First-principles data

When ZrPtSn (space group F4̄3m) is calculated with PBEsol, the energy of formation is -1.1 eV/atom. We ran r²SCAN on ZnIn8Pb2 (space group P4/mmm) and found that its energy of formation is 0.0 eV/atom.